| formula | space group | system | functional | remark | result |
|---|---|---|---|---|---|
| clean monoclinic HfO₂(1̄11) surface | - | I atom (bonded to Hf, and to Hf of the surface; I-Hf 2.93 Å, I-surface Hf 3.18 Å) of intact adsorbed HfI4, surface coverage 0.76 nm⁻² | r²SCAN on r²SCAN+rVV10 geometries | - | Bader charge of I (ground state) -0.60 e; Bader charge of I (with the core hole, counting its charge) 0.08 e; adsorbate's gain of Bader electrons with the core hole (which overstates the charge transfer) 0.22 |
| anatase (titanium(IV) oxide) | - | pair made of a fluorine substitutional on oxygen and an yttrium substitutional on titanium, ground-state configuration in each charge state | r2SCAN | not checked against measurements | lowest principal value of the elastic dipole (positive if it expands the crystal) (charge 0) 16.9 eV; middle principal value of the elastic dipole (positive if it expands the crystal) (charge 0) 19.0 eV; highest principal value of the elastic dipole (positive if it expands the crystal) (charge 0) 25.5 eV |
| SiHCl₂ on nickel-terminated δ-Ni₂Si(100) (axes b < a < c) with a pre-existing PF₃ coverage of 2.9 per nm² | - | supercell area of 1.05 nm² | rev-vdW-DF2 | the layer rearranges into a higher form than its reference, and a lower one may exist | shortest bond from adsorbate Si to surface Ni 2.23 Å; shortest bond from adsorbate H to surface Ni 1.61 Å; shortest bond from adsorbate Cl to surface Ni 2.32 Å; longest Cl-Si bond length within the adsorbate 2.19 Å; Si-H bond length within the adsorbate 1.66 Å |
| gas-phase Sb(N(CH₃)₂)3 + NH₂ -> Sb(CH₃NCH₂)(N(CH₃)₂)2 + NH₃ | - | - | ωB97X-D3(BJ) | - | reaction entropy at 298 K and 1 bar 12.7 J/(mol K); zero-point contribution to the reaction enthalpy 3.3 kJ/mol |
| (001)-oriented polar orthorhombic Hf₀.₅Zr₀.₅O₂ (space group Pca2_1) between short-circuited titanium-terminated TiN(111) electrodes | - | 8 cation planes thick, ordered alloy, rock-salt TiN strained to fit the film, abrupt single-domain model, polarization counted from cubic fluorite, with 1/6 O removed for each outermost cation at its top interface, at the bottom electrode | PBEsol with a finer k-mesh on r²SCAN+rVV10 geometries | the same calculation in r2SCAN+rVV10 missed its lab check; a band edge is near the Fermi level in r2SCAN+rVV10, so carriers may spill into the film; electrons in the film probably pin an interface's barrier; includes any change in the interface's bonding | change in the electron barrier on polarization switching (pointing away from the electrode minus toward it) 0.37 eV |
| gallium monophosphide | - | pair made of a sulfur substitutional on phosphorus and a missing gallium atom, charge -2, atom: S with 3 Ga at 2.35 Å, part of the defect | r2SCAN | - | Bader charge of S (ground state) -0.81 e |
| bare Pt(111) | - | ordered monolayer of the phosphonic acid C10H6F17O3P (R-PO(OH)2 → RPO3* + H2, R = 1H,1H,2H,2H-perfluorodecyl), 2.5 molecules per nm², 1 per cell | BEEF-vdW on rev-vdW-DF2 geometries | this kind of calculation missed its lab check; such changes were mostly too negative | change in work function on coating 0.60 eV |
| OsAl | Pm3̄m, no. 221 | calcium substitutional on osmium | optB86b-vdW on r²SCAN geometries | not checked against measurements | solution energy (against bulk Ca and bulk Os) 2.02 eV |
| AlH(CH₃)₂ on Al/Rh-terminated RhAl(110) with 3.0 preadsorbed CH₂CHCH₂ per nm² | - | supercell area of 1.01 nm² | optB88-vdW//rev-vdW-DF2 | the same calculation in rev-vdW-DF2 missed its lab check on clean surfaces | adsorption energy (negative if bound) -2.35 eV |
| cubic boron monoarsenide | F4̄3m, no. 216 | barium substitutional on boron | HSE06 | not converged with the cell's size; not checked against measurements | transition level above valence band (+1/0) 0.42 eV; transition level below conduction band (+1/0) 1.41 eV |
| gallium mononitride | - | pair made of an indium substitutional on gallium and a missing gallium atom, charge -1, spin 1, about Cs symmetry, nucleus: Ga with 4 N at 1.85 to 1.98 Å, 3.3 Å from the atom with the most spin, mean of 2 alike | r²SCAN on HSE06 geometries | - | quadrupole coupling eQVzz/h of ⁶⁹Ga -24.5 MHz; net spin on the atom (in its Voronoi cell) -0.001 electrons |
| monoclinic zirconium(IV) oxide | - | pair made of a lanthanum substitutional on zirconium and a missing oxygen atom, charge 0, spin 1/2, on the O site with 3 Zr at a mean 2.09 Å, about C1 symmetry, nucleus: Zr with 7 O at 2.04 to 2.29 Å, 3.46 Å from the atom with the most spin | HSE06 | hardly checked against measurements for such a metal; the orbital term is left out, and may be large; the isotropic part lacks core polarization | axial ⁹¹Zr hyperfine coupling b (A∥ = a + 2b) -0.66 MHz |
| commensurately strained Al₀.₂₅Ga₀.₇₅N on (0001) GaN | - | Al atom (bonded to 3 N at 1.87 to 1.91 Å; 1.9 Å from the defect's centre; 1.0 Å into the Al0.25Ga0.75N from the interface at the N face (000-1) of GaN) at an N vacancy (charge 0; spin moment 1 μB; 1.6 Å into the Al0.25Ga0.75N from the interface at the N face (000-1) of GaN) in a stack | PBEsol ΔSCF on HSE06 geometries | atoms' shifts narrowly missed their lab check; one small model of the interface; the alloy is an ordered stand-in; includes a move of the unpaired electrons, which photoemission may not show; the frozen core made Al's shifts 12% off in test molecules | final-state (screening) part of the Al 2p shift (relative to the same atom without the defect) -0.62 eV |
| LiIr₃ | Imm2, no. 44 | - | PBEsol + Boltzmann transport | the same calculation in r2SCAN missed its lab check | phonon-limited resistivity at 295 K (along a) 9.49 μΩ cm; phonon-limited resistivity at 295 K (along b) 23.9 μΩ cm; phonon-limited resistivity at 295 K (along c) 17.2 μΩ cm; phonon-limited resistivity at 295 K (averaged over directions) 14.6 μΩ cm |
| transition state for the gas-phase protolysis reaction Ti(OH)₂Br₂ + H₂O → Ti(OH)₃Br + HBr | - | singlet pathway | ωB97X-D3(BJ) | - | Ti-Br distance (breaking bond) 3.33 Å; Ti-Br Mayer bond order (breaking bond) 0.21; H-O distance (breaking bond) 1.25 Å; H-O Mayer bond order (breaking bond) 0.37; Ti-O distance (forming bond) 1.92 Å; Ti-O Mayer bond order (forming bond) 0.72 |
| niobium disilicide | P6₂22, no. 180 | rhodium interstitial defect | r2SCAN | - | Bader charge of Rh -2.44 e; magnetic moment of Rh 0 μB; relaxation volume 20.8 Å³; shortest Rh-Si distance 2.20 Å; shortest Rh-Nb distance 2.74 Å |